First-principles data

| Formula | Space group | Case | Theory | Remark | Result |
|---|---|---|---|---|---|
| Al8SbAs7 | F-43m | interstitial O, an ordered alloy, with the pure elements as reservoirs | HSE06 | a lower state may be missing; not checked against measurements | defect formation enthalpy with the Fermi energy at midgap -2.11 eV; energetically most favorable charge state, Fermi level halfway between VBM and CBM -2 e; ΔEf(q = +1) with the Fermi energy at the VBM -1.74 eV; ΔEf(q = 0) with the Fermi energy at the VBM -1.56 eV; ΔEf(q = -1) with the Fermi energy at the VBM -1.18 eV; ΔEf(q = -2) with the Fermi energy at the VBM -0.45 eV |
| C-type Y2O3 | - | point defect Fe_Y, charge +2, spin 3/2, on the Y site with 6 O at a mean 2.28 Å, about S6 symmetry, nucleus: O with 1 Fe at 1.94 Å and 3 Y at 2.39 to 2.42 Å, 1.94 Å from the atom with the most spin, mean of 6 alike | r²SCAN on HSE06 geometries | in a test radical the isotropic part was over 25% off the all-electron value | isotropic hyperfine interaction with the oxygen-17 nucleus -4.21 MHz; anisotropic ¹⁷O hyperfine coupling constant b (A∥ = a + 2b) 5.23 MHz |
| initially bare rutile GeO2(110), after replacing 5.6 O per nm² by S | - | surface area of 1.07 nm² per cell | r²SCAN+rVV10 | a rebuilt layer, which a real surface needn't reach; sensitive to the slab's thickness | broken back-bond count per simulation cell 2 |
| amorphous phase of In-Ga-Zn-O with 1:3:6 cation stoichiometry | - | Ga atom (bonded to 4 O; 2.39 Å from the defect) at an O vacancy holding one H (charge +1; as H on metal; the missing O was bonded to 2 Ga and 2 Zn; nearest metals Zn at 1.8 Å, Ga at 1.9 Å, Ga at 2.4 Å, Zn at 2.4 Å and Ga at 3.5 Å) | LAK on r²SCAN geometries | such values missed their lab check; a learned potential made the glass; the sign means little, as η is near 1 | gallium-71 quadrupolar coupling C_Q -25.6 MHz |